DFT results

Formula	Symmetry	Case	Functional	Remark	Result	lab value
orthorhombic CaScGaO4	Pnma	-	DFT-HSE06	-	calculated bandgap 5.43 eV	-
orthorhombic V2RuSi	Pma2	-	DFT-r2SCAN	-	magnetic moment per atom 0.00 μB/atom	-
hexagonal Hf4Al4C5	P-6m2	-	DFT-r2SCAN	-	bulk modulus B0 181 GPa	-
monoclinic Na2ZrO3	C2/m	no spin	r2SCAN+U	-	density ρ 4.13 g/cm3	Na2ZrO3 (hexagonal): density = 4 g/cm³
trigonal Ga4Si2As2TeSe3	P3m1	-	DFT-HSE06	-	calculated bandgap 1.11 eV	-
tetragonal BaPb2O	P4/nmm	-	r2SCAN+rVV10	-	volume 25.8 Å^3/atom	-
trigonal IrS2	P-3m1	-	DFT-r2SCAN	-	transport spin polarization (negative if minority spins dominate) 0.00 %; ωp,min over all directions 3.35 eV; highest Drude plasma frequency along any direction 4.57 eV; ρ0λ 14.8 10⁻¹⁶ Ω m²; resistivity–mean free path product along the most favorable axis 13.1 10⁻¹⁶ Ω m²; ρλ along the worst axis 20.0 10⁻¹⁶ Ω m²	-
hexagonal RaSiO3	P63/mmc	-	DFT-r2SCAN	-	bulk modulus B0 105 GPa	-
Au2PbP2	Cmcm	-	r2SCAN+rVV10	-	density ρ 10.57 g/cm3; energy above the convex hull of competing phases -39 meV/atom; cohesive energy Ec 3.72 eV atom⁻¹; DOS(EF) 0.34 per eV per atom	-
tetragonal TeO2	P-421m	-	HSE06+D3	-	ΔHf -0.97 eV atom⁻¹	TeO2 (P41212): formation enthalpy = -77.3 kcal/mol (298 K)
monoclinic YMg3Al5C6	Cm	-	r2SCANh	-	calculated smallest direct gap 2.32 eV; density ρ 3.36 g/cm3	-
ilmenite-type MgIrO3	-	-	DFT-r2SCAN	-	density ρ 8.28 g/cm3; cohesive energy Ec 5.08 eV atom⁻¹; DOS(EF) 0.134 per eV per atom	-
BeGa2SnAs4	I-42m	-	DFT-r2SCAN	-	ΔHf -0.35 eV atom⁻¹	-
orthorhombic HfOS	Pnma	-	r2SCAN+rVV10	-	volume 16.0 Å^3/atom	-
rhombohedral Y7ZrW4N16 (10-11) surface	R-3m	-	DFT-r2SCAN	-	surface energy 1.21 J/m2	-
tetragonal Bi2ZrO4Cl2	I4/mmm	-	DFT-r2SCAN	-	volume 16.5 Å^3/atom	-
tetragonal Sr3LaO4	P4/mmm	-	DFT-r2SCAN	-	width of the transparency window above the lowest plasmon 0.59 eV; photon-energy span of the hyperbolic band 0.41 eV; C*ab 3; L* value 26; CIELAB red–green component 3; b* value 0.0	-
monoclinic CsRb2Hf3Ge3TaO16	Cm	-	r2SCANh	without LO-TO splitting	top zone-centre optical mode 893 cm-1	-
monoclinic CdZn3Ni4Pd2Pt2O16	C2	-	r2SCAN+U	-	energy above the convex hull of competing phases 4 meV/atom	-
fcc NbH2	-	spin-orbit: if heavy	r2SCAN with the coupling to phonons	-	Sommerfeld coefficient γ (r2SCAN, SOC-corrected where applicable) 3.12 mJ/(mol K²)	-
rhombohedral GaSiAsSe	R3m	-	r2SCAN+rVV10	-	bulk modulus B0 35 GPa	-
hexagonal TiBr2	P63/mmc	-	HSE06+D3	-	highest magnetic moment on any atom 1.40 Bohr magnetons; saturation magnetization 0.00 T; ferromagnetic stabilization energy relative to the lowest competing magnetic order -169 meV per magnetic atom	-
orthorhombic BeI2 (130) surface	Ibam	-	r2SCAN+rVV10	-	surface energy 0.12 J/m2	-
TiTa5Re4	P4/mmm	-	DFT-r2SCAN	-	magnetic moment per atom 0.00 μB/atom	-